Calculated properties

In2TeS4 (I4/m), (110) surface
functional: r2SCAN
surface energy: 0.2 J/m²

Zn12Ge5O21(SO3) (P1, No. 1), (10-1)-oriented surface
functional: r2SCAN
surface energy: 0.9 J/m²

YHf4N6 (Cmcm), (001) surface
functional: r2SCAN
surface energy: 2.0 J/m²

TiMn8Ni9Al18 (C2/m), (11-1) surface
functional: r2SCAN
surface energy: 1.6 J/m²

(001)-oriented alpha-Ta3P surface
functional: r2SCAN
surface energy: 2.7 J/m²

(001)-oriented Mg2HgSe3 surface (I-4m2, No. 119)
functional: r2SCAN+rVV10
surface energy: 0.3 J/m²

Y4Sb3 (I-43d), (310) surface
functional: r2SCAN
surface energy: 1.0 J/m²

(221)-oriented Rb2Mo3O10 surface (C2/c, No. 15)
functional: r2SCAN
remark: perhaps lowered by a distortion
surface energy: 0.2 J/m²

(101)-oriented LuOsB2 surface (Pnma, No. 62)
functional: r2SCAN
surface energy: 2.2 J/m²

(110)-oriented pyrochlore Sm2Zr2O7 surface
functional: r2SCAN
surface energy: 1.4 J/m²

(001)-oriented TbIrGa3 surface (Pnma, No. 62)
functional: r2SCAN
surface energy: 1.4 J/m²

(130)-oriented Ca3Ni2Ga9 surface (Immm, No. 71), spin polarization neglected
functional: r2SCAN
surface energy: 1.0 J/m²

(110)-oriented TiVIr2 surface (Cmcm, No. 63)
functional: r2SCAN
surface energy: 2.7 J/m²

(10-11)-oriented VCrGeC surface (P-3m1, No. 164)
functional: r2SCAN
surface energy: 1.9 J/m²

(010)-oriented monoclinic WO3 surface (P21/c, No. 14)
functional: r2SCAN+rVV10
surface energy: 1.2 J/m²

(11-20)-oriented Rb2PtC2 surface (P-3m1, No. 164)
functional: r2SCAN
surface energy: 0.4 J/m²

(001)-oriented As3Se4 surface (C2/m, No. 12)
functional: r2SCAN+rVV10
surface energy: 0.2 J/m²

(12-1)-oriented In11Sb3O24 surface (P1, No. 1)
functional: r2SCAN
surface energy: 1.2 J/m²

(12-32)-oriented Rb6SBr4 surface (R-3c, No. 167)
functional: r2SCAN+rVV10
surface energy: 0.2 J/m²

Ba2Pd9Sb3 (C2/c), (110) surface
functional: r2SCAN
surface energy: 0.9 J/m²

Li2ZrTeO6 (R3), (01-15) surface
functional: r2SCAN
remark: may be polar
surface energy: 1.6 J/m²

(110)-oriented FeNi3Be2 surface (P4/mmm, No. 123)
functional: r2SCAN
surface energy: 2.7 J/m²

(001)-oriented HfTaN surface (P4/nmm, No. 129)
functional: r2SCAN
surface energy: 1.9 J/m²

YCu3S3 (R-3), (11-26) surface
functional: r2SCAN
surface energy: 0.5 J/m²